Simulation summary

ordered In0.25Al0.75As [#215] was studied in HSE06 hybrid DFT, where its average volume per atom equals 24.2 Å3/atom.
Within r2SCAN meta-GGA, Bi6MoO12 [#148] is found to have an ε_inf of 6.58, a frequency of the softest optical mode at the Brillouin-zone center of 57 cm-1 and a top of the phonon spectrum at Γ with the LO–TO correction applied of 771 cm-1.